Calculated properties

1. orthorhombic Y2Sb(110) (Pnma), film 7.6 angstroms in thickness: AM05 (remark: doubtful: it includes the strain energy of another functional's geometry) surface energy 1.1 J/m2
2. orthorhombic triuranium octaoxide (U3O8) (Cmmm), (100) face, film 3.5 angstroms in thickness: HSE12 largest spin moment on one atom 0.853 μB
3. ZrFe4Ge2 (P42/mnm): rMS-RPBEl net moment 0.6 μB/atom
4. orthorhombic LaCuRuGe2 (F222): BEEF-vdW calculated band gap 0.0 eV
5. trigonal La3RhPt2In3 (P31m), aluminum-on-indium substitution (Al_In), 1 out of 9: HSE06 substitution energy -0.2 eV
6. ScNb2B6 (P6/mmm), (10-10) surface, 13.9 Å film: HSE06 work function 5.0 eV
7. orthorhombic In4Ga2PAs5 (Pmm2), neutral indium vacancy defect (Vac_In) (site 3 of 4), 24-atom supercell, elemental reference states: PBEsol defect formation energy 3.3 eV
8. Nb2AlC MAX phase (P63/mmc), lanthanum-on-niobium substitution (La_Nb), 1 out of 16: r²SCAN substitution energy 3.1 eV
9. trigonal InAlAs2(11-20) (P3m1), film 16.6 angstroms in thickness: LDA (remark: doubtful: it includes the strain energy of another functional's geometry) surface energy 0.6 J/m2
10. orthorhombic ZrPdSi (Pnma): LDA calculated gap between filled and empty levels 0.000 eV
11. tetragonal Ta2MnIn (P4/mmm): MACE-MPA-0 (machine-learned potential) volume 17 Å³/atom
12. MnFe3PtPd (Pmm2): PET-OMat-S (machine-learned potential) lowest optical phonon at the zone centre (negative if imaginary) 78.02 cm⁻¹
13. monoclinic Ag2ZnCoTeO6 (C2): HSE06 largest spin moment on one atom 2.713 μB
14. 1T-platinum diselenide (P-3m1): optB86b-vdW density of states within about 0.4 eV of the Fermi level 0.269 states/eV per atom
15. orthorhombic Fr2Se3(110) (Cmc21), film 6.5 angstroms in thickness: r²SCAN calculated band gap 1.7 eV
16. rock-salt InSe (Fm-3m): HSE06 volume 25 Å³/atom
17. tetragonal NbRuCu (I4mm): LDA (remark: doubtful: it includes the strain energy of another functional's geometry) energy of formation 0.0 eV/atom
18. monoclinic cobalt pyrovanadate (Co2V2O7) (C2/m), (010) face, film 8.5 angstroms in thickness: r²SCAN (remark: doubtful: the cell isn't fully relaxed) calculated band gap 1.0 eV
19. monoclinic Co6Hf2ZrSi6 (C2/m), neutral hafnium vacancy defect (Vac_Hf), 30-atom supercell, elemental reference states: PET-OMat-S (machine-learned potential) defect formation energy 3.8 eV
20. monoclinic GaAlBAs2P (C2): PET-OMAD-S (machine-learned potential) bulk modulus 88 GPa
21. tetragonal CdIn2GeAs4(100) (I-42m), film 12.0 angstroms in thickness: PBEsol+D3 work function 3.8 eV
22. Mg8SiSn3 (Pm-3m): HSE06 calculated band gap 0.3 eV
23. V3Al (P4/mmm), Ti substituting for V (9-fold site), 1 in 24: HSE06 density of states within about 0.4 eV of the Fermi level 0.512 states/eV per atom
24. monoclinic FePtCuNi2 (Pm): MACE-MPA-0 (machine-learned potential) volume 13 Å³/atom
25. trigonal Sc3FeIn3Ge2 (P31m), neutral scandium-on-germanium antisite (Sc_Ge), 27-atom supercell, elemental reference states: HSE06 (remark: doubtful: it includes the strain energy of another functional's geometry) defect formation energy 3.6 eV
26. NiIn6Bi2 (P-62m), (10-10) surface, 20.6 Å film: r²SCAN work function 4.2 eV
27. monoclinic Ta2SnSe4 (Cm), neutral selenium vacancy defect (Vac_Se) (3-fold site), 35-atom supercell, elemental reference states: HSE06 (remark: doubtful: it includes the strain energy of another functional's geometry) defect formation energy 2.3 eV
28. Ni3In4 (C2/m): r²SCAN energy of formation -0.1 eV/atom
29. HfRu2Ge (Fm-3m): PBEsol volume 15 Å³/atom
30. triclinic Ga5AlPSb5 (P1), tin-on-antimony substitution (Sn_Sb) (site 5 of 5), 1 out of 10: r²SCAN+SOC (remark: doubtful: it includes the strain energy of another functional's geometry) substitution energy 1.0 eV
31. trigonal neodymium oxysulfide (Nd2O2S) (P-3m1), (11-20) face, film 3.9 angstroms in thickness: PBEsol+SOC surface energy 0.9 J/m2
32. tetragonal NbVB2 (I41md): r²SCAN+D3(BJ) calculated band gap 0.0 eV